Simulation summary

## NiSi2 (nickel disilicide) (Fm-3m), Ti(i) defect
RPBE results
remark: not checked against measurements; the real crystal may never be dilute in its defects
formation energy relative to the most stable Ti site in the extreme Ni-rich limit, where a native defect has zero formation energy: 0.09 eV
formation energy relative to the most stable Ti site in the extreme Si-rich limit, where a native defect has zero formation energy: 0.00 eV
defect formation energy relative to the lowest-energy Ti site, with chemical potentials halfway between their extremes: 0.00 eV

## RuAl (ruthenium aluminide) (Pm-3m), Ti(Al) defect
r2SCAN results
remark: not checked against measurements
formation energy relative to the most stable Ti site in the extreme Ru-rich limit, where a native defect has zero formation energy: 0.00 eV
formation energy relative to the most stable Ti site in the extreme Al-rich limit, where a native defect has zero formation energy: 0.00 eV
defect formation energy relative to the lowest-energy Ti site, with chemical potentials halfway between their extremes: 0.00 eV

## CoSi2 (Fm-3m), Ti on Si's site
PBEsol results
remark: not checked against measurements
formation energy relative to the most stable Ti site in the extreme Co-rich limit, where a native defect has zero formation energy: 0.81 eV
formation energy relative to the most stable Ti site in the extreme Si-rich limit, where a native defect has zero formation energy: 1.24 eV
defect formation energy relative to the lowest-energy Ti site, with chemical potentials halfway between their extremes: 1.02 eV

## NiAl (nickel monoaluminide) (Pm-3m), Ti(Al) defect
PBEsol results
remark: not checked against measurements
formation energy relative to the most stable Ti site in the extreme Ni-rich limit, where a native defect has zero formation energy: 0.00 eV
formation energy relative to the most stable Ti site in the extreme Al-rich limit, where a native defect has zero formation energy: 0.00 eV
defect formation energy relative to the lowest-energy Ti site, with chemical potentials halfway between their extremes: 0.00 eV

## CuAl2 (copper dialuminide) (I4/mcm), Ti(Al) defect
r2SCAN results
remark: not checked against measurements
formation energy relative to the most stable Ti site in the extreme Cu-rich limit, where a native defect has zero formation energy: 0.00 eV
formation energy relative to the most stable Ti site in the extreme Al-rich limit, where a native defect has zero formation energy: 0.00 eV
defect formation energy relative to the lowest-energy Ti site, with chemical potentials halfway between their extremes: 0.00 eV

## Ru2Al3 intermetallic (I4/mmm), Ti(Al) defect, Al 4e site
PBEsol results
remark: not checked against measurements
formation energy relative to the most stable Ti site in the extreme Ru-rich limit, where a native defect has zero formation energy: 0.19 eV
formation energy relative to the most stable Ti site in the extreme Al-rich limit, where a native defect has zero formation energy: 0.19 eV
defect formation energy relative to the lowest-energy Ti site, with chemical potentials halfway between their extremes: 0.19 eV